crystal & space group & case & functional & remark & result \\
\hline
gas-phase EI fragmentation HNCO + e⁻ → [HNC]⁺ + O + 2e⁻ & - & parent molecule: isocyanic acid & ωB97M-V//ωB97X-D3(BJ) & - & thermochemical threshold energy at 0 K 17.95 eV \\
amorphous InGaZnO$_{4}$ quenched at 3 K/ps & - & O atom (bonded to 1 In, 1 Ga and 1 Zn; 3.71 Å from the defect) at interstitial H (charge -1; as a hydroxyl; nearest metals Zn at 2.4 Å, Ga at 2.5 Å, In at 2.6 Å, In at 2.7 Å and Zn at 3.0 Å) & LAK on r2SCAN geometries & such values missed their lab check; a learned potential made the glass; it may ionize in a larger cell; metals trap two of the electrons, and in HSE06 such forms are almost never as stable as charge +1; includes a lasting rearrangement of the glass & quadrupole coupling C_Q of ¹⁷O 3.10 MHz \\
the aqueous conversion of [Cd(HO2)(H2O)5]⁺ (octahedral, singlet, ligand bound by 1 O, protonated at O) to [Cd(H2O2)(OH)(H2O)4]⁺ (octahedral, singlet, ligand bound by 1 OH, protonated at O and coordinated O) & - & balanced by liquid water; ligand, in any protonation state: peroxide & PBE0-D3(BJ)/SMD//B3LYP-D4 with no outer waters & not checked against measurements; a structure keeps a stray imaginary mode & standard Gibbs energy change at 25 °C -4.3 kJ/mol \\
gaseous SnCl(NH2)2 & - & name: diamidochlorotin & ωB97M-V//ωB97X-D3(BJ) & not checked against measurements & vertical ionization energy 8.20 eV; adiabatic ionization energy 7.27 eV; vertical electron affinity 1.92 eV; adiabatic electron affinity 2.78 eV; anion vertical detachment energy 3.53 eV \\
a-In–Ga–Zn–O with cation ratio In:Ga:Zn = 1:2:1 & - & In atom (neighbours O at 2.05, 2.24, 2.26, 2.29 and 2.57 Å; nearest metal Ga at 2.90 Å; 1.96 Å from the defect) with the most spin in its sphere at an O vacancy (charge +1; the missing O was bonded to 3 In; nearest metals In at 2.0 Å, In at 2.2 Å, In at 2.8 Å, Ga at 3.3 Å and Ga at 3.9 Å) & r²SCAN & a learned potential made the glass; this form is never the stable one in HSE06 & net s spin on the atom (in its PAW sphere) 0.092 electrons; net p spin on the atom (in its PAW sphere) 0.053 electrons; net d spin on the atom (in its PAW sphere) 0.007 electrons \\
zirconium(IV) silicate & I4$_{1}$/amd, #141 & interstitial arsenic diffusion, path: the lowest for long-range travel along one line, charge -1 & r²SCAN & a rival form or path lies close; not checked against measurements & migration barrier at a hydrostatic volume change of -1.5% 0.652 eV; migration barrier at a hydrostatic volume change of +1.5% 0.558 eV; migration barrier at -2% biaxial strain in the (001) plane 0.726 eV; migration barrier at +2% biaxial strain in the (001) plane 0.422 eV; migration barrier at -1% strain under uniaxial stress along [100] in the most favourable orientation 0.675 eV; migration barrier at +1% strain under uniaxial stress along [100] in the most favourable orientation 0.602 eV \\
M-phase (P21/c) Hf$_{0.5}$Zr$_{0.5}$O$_{2}$ (111) film with 5 layers of metal ions and vacuum on both sides & - & Hf and Zr in alternate planes, with 4 H2O taken up on each face per 49 Å² cell & r2SCAN+rVV10 & not checked against measurements; sensitive to the arrangement of H & mean bond length of O bound to 3 cations (at the face with the lower vacuum level) 2.11 Å; mean Bader charge of O bound to 3 cations (at the face with the lower vacuum level) -1.31 e; mean bond length of O bound to 4 cations (at the face with the lower vacuum level) 2.18 Å; mean Bader charge of O bound to 4 cations (at the face with the lower vacuum level) -1.35 e; mean bond length of OH bound to 1 cation (at the face with the lower vacuum level) 2.13 Å; mean Bader charge of OH bound to 1 cation (at the face with the lower vacuum level) -0.70 e \\
perovskite SrTiO$_{3}$ with 1 Ti replaced by Zr in a supercell of 4 formula units & - & (110) film at 0% biaxial strain, space group P1, pseudocubic axes a ≤ b & PBEsol & not checked against measurements; for one orientation of the dopants; omits the quantum motion that keeps real SrTiO3 non-polar; includes local shifts around the defects & mean polar displacement of Ti along a 0.064 Å; mean polar displacement of Ti along b 0.065 Å; mean polar displacement of Ti along c 0.081 Å \\
amorphous HfO2 with 6.7 OH per nm² & - & full inhibitor layer of CF3COOH (bound by CF3COOH + OH* → C2O2F3* + H2O), 1.19 nm² cell, 4.2 molecules per nm² & r2SCAN+rVV10 & one patch of a glass that a learned potential made & mean length of the O-Hf bonds to the surface 2.32 Å; mean length of the C-Hf bonds to the surface 2.66 Å; mean Bader charge of a molecule's largest adsorbed fragment -0.78 e; change in the cell's dipole moment from the uninhibited surface (positive if its positive end points outward) -0.72 e Å \\
process SnFI$_{2}$(g) + e⁻ → SnFI(g) + I⁺(g) + 2e⁻ & - & - & B2GP-PLYP-D3(BJ)//ωB97X-D3(BJ) & not checked against measurements & thermochemical threshold energy at 0 K 11.10 eV \\
clean NiSi(010) (Pnma setting, b the shortest axis) & - & C atom (bonded to 3 F and C) of intact adsorbed CF3COOH, coverage 0.89 per nm² & r2SCAN+rVV10 & the thin slab distorts; the surface is metastable, as it has a lower form; at best metastable, as a reacted form is lower & bond length C-F 1.34 Å; bond length C-C 1.53 Å; height above the adsorbate-free surface's top heavy atom 2.9 Å \\
Rh & Fm-3m & Nb on Rh's site at the 1/2⟨110⟩ 60° dislocation, Burgers vector 1/2⟨110⟩, line along ⟨110⟩, glide plane (111), one defect per 8.0 Å of line & r2SCAN on PBEsol geometries & this method missed its lab check in other metals & binding energy to the dislocation (positive if they attract) 0.42 eV \\
germanium & - & manganese at a substitutional site (Mn$_{\mathrm{Ge}}$), net spin 3 μB at charge 0 and 4 μB at charge -1 & r²SCAN & may be a broken-symmetry spin state; depends on the cell's size; such energies were too low in their lab check & vertical emission energy if radiative (electron capture at charge 0) 0.23 eV; vertical photoionization energy (electron release from charge -1) 0.30 eV; vertical emission energy if radiative (hole capture at charge -1) 0.15 eV; vertical photoionization energy (hole release from charge 0) 0.21 eV \\
diamond (carbon) & - & boron in an interstitial position (B$_{\mathrm{i}}$) & DD-RSH-CAM & the guest may have taken a host atom's site & distance from the B atom to its nearest neighbour, C (charge 0) 1.57 Å; distance from the B atom to its nearest neighbour, C (charge -1) 1.55 Å; distance from the B atom to its nearest neighbour, C (charge -2) 1.55 Å \\
ordered In$_{0.75}$Al$_{0.25}$As & P-43m, #215 & iron atom occupying an aluminum lattice site (Fe$_{\mathrm{Al}}$), an ordered alloy, with the pure elements as reservoirs & r2SCAN+rVV10 with HSE06 band edges & not checked against measurements & formation energy with Fermi level in mid gap 1.91 eV; most stable charge with Fermi level in mid gap 0.00 e \\
Pb substituting for W in free-standing monolayer 2H-WS$_{2}$ & - & - & HSE06 & the same atoms are lower as another defect; the spin is unsure; such sites, shapes and spins missed their lab check & net spin moment (charge +1) 3 μB; net spin moment (charge 0) 2 μB \\
the gas-phase dissociative ionization e⁻ + Ge(NH2)2 → Ge(NH2)⁺ + NH2 + 2 e⁻ & - & - & B2GP-PLYP-D3(BJ)//ωB97X-D3(BJ) & not checked against measurements & thermochemical threshold energy at 0 K 10.39 eV \\
(001)-oriented anatase TiO$_{2}$ after surface hydroxylation (4.7 × 10¹⁴ terminal OH groups/cm²) & - & C atom (in C6H19N2Si, which has no bond to the surface; bonded to 3 H and Si; C-Si 1.86 Å) of reacted SiMe2(NMe2)2 (turned into C6H19N2Si (with H from the slab, with no bond to the surface)), coverage 0.78 per nm² & r2SCAN ΔSCF on r2SCAN+rVV10 geometries & not checked against measurements; the real surface's full reconstruction is left out; other products may be lower & core-level C 1s binding-energy shift (relative to C bonded to 3 H and Si in gaseous SiMe2(NMe2)2) 1.44 eV; initial-state part of the C 1s shift (relative to C bonded to 3 H and Si in gaseous SiMe2(NMe2)2) 2.14 eV; final-state (screening) part of the C 1s shift (relative to C bonded to 3 H and Si in gaseous SiMe2(NMe2)2) -0.70 eV \\
clean Mo(110) & - & bis(ethylbenzene)molybdenum adsorbed on a full inhibitor layer of butanethiol (bound by BuSH → C4H9S* + ½ H2; 5.9 per nm²), 1.54 nm² cell & transition-state theory on optB88-vdW//r2SCAN+rVV10 & not checked against measurements; a structure isn't fully relaxed; with estimated vibrations & log10 of the rate constant of molecular desorption in s⁻¹ (150 °C) 12.1 \\
a-SiO$_{2}$ slab with 4.1 surface OH per nm² & - & reaction [C4H7O2]* + Ru(tmm)(CO)3 → [C4H7O2]Ru(tmm)(CO)2* + CO (Ru(tmm)(CO)3 = tricarbonyl(trimethylenemethane)ruthenium) at a full inhibitor layer of butanoic acid (bound by nPrCOOH + OH* → C4H7O2* + H2O; 3.4 per nm²), less one molecule per cell,, 1.45 nm² cell, gas at 10 Pa & transition-state theory on optB88-vdW//r2SCAN+rVV10 & not checked against measurements; an unconfirmed saddle; one patch of a glass that a learned potential made; the slab has a lower form; with estimated vibrations & log10 of the rate constant of the reaction from the adsorbed state in s⁻¹ (250 °C) -3.5 \\
reaction CuI* + H* → Cu* + HI* on Cu(111) & - & - & harmonic transition-state theory on optB88-vdW//rev-vdW-DF2 & the same calculation in rev-vdW-DF2 missed its lab check on barriers; probably too high; no saddle, and the path may rise further & log10 of the forward rate constant in s⁻¹ (200 °C, per site at unit coverages) -2.3; log10 of the forward rate constant in s⁻¹ (300 °C, per site at unit coverages) 0.7; log10 of the forward rate constant in s⁻¹ (400 °C, per site at unit coverages) 2.9 \\
rutile-type TiO$_{2}$ with 2 substitutional Ga on the Ti sublattice and 1 vacancy on the O sublattice per 8-formula-unit cell & - & lowest arrangement found, (110) film at -2% biaxial strain, space group Cm, the ideal rutile cell's axes a ≤ b & PBEsol on r2SCAN+rVV10 geometries & not checked against measurements; for one orientation of the dopants & mean Born effective charge of O along a -2.70 e; mean Born effective charge of O along b -2.70 e; mean Born effective charge of O along c -3.10 e \\
Al-terminated θ-CuAl2(101) with a flat, clean surface & - & cut with its top layer 0.34 Å above the next (Cu) layer, primitive surface cell & r²SCAN & not checked against measurements & fraction of electrons reflected into another band 0.35 \\
SiF3N(CH3)2 adsorbed on Si-terminated IrSi(011) (axes b < a < c) & - & - & detailed balance with unit sticking on rev-vdW-DF2 & this method missed its lab check on binding energies & log10 of the desorption rate constant in s⁻¹ (200 °C) 8.7; log10 of the desorption rate constant in s⁻¹ (300 °C) 10.3; log10 of the desorption rate constant in s⁻¹ (400 °C) 11.4 \\